Computed values

PET-OMat-S (machine-learned potential) predicts that Ba2Sr2SnS5 (space group P1) (P1 order with 44% unlike pairs) has a formation energy of -1.8 eV/atom.
LDA predicts that RhPdNi2Ga2 (space group P4mm) has a density of states N(E) averaged over approximately E_F ± 0.2 eV of 0.748 states/eV per atom.
PBEsol gives Ti3TaMn4 (space group C2/m) a formation energy of -0.3 eV/atom.
r2SCAN gives Ag2CaCl4 (space group C2/m) an electron effective mass of 0.45 m_e.